First-principles data

Task: estimate the HSE06 on r2SCAN geometries result for an O atom (bonded to 4 In at 2.15 to 2.37 Å) in amorphous In-Ga-O with In:Ga = 3:1 (defect-free, quenched sample 6) (remark: such values missed their lab check; a learned potential made the glass).
Answer: ¹⁷O QCC (C_Q) -2.43 MHz

Task: estimate the LAK on r2SCAN geometries result for an O atom (bonded to 3 Ga; 3.20 Å from the defect) at an O vacancy (charge +2; the missing O was bonded to 1 In and 2 Ga; nearest metals Ga at 2.2 Å, In at 2.3 Å, Ga at 2.7 Å, Ga at 2.9 Å and Ga at 3.3 Å) in amorphous In-Ga-O with In:Ga = 1:5 (remark: such values missed their lab check; a learned potential made the glass).
Answer: ¹⁷O QCC (C_Q) 5.24 MHz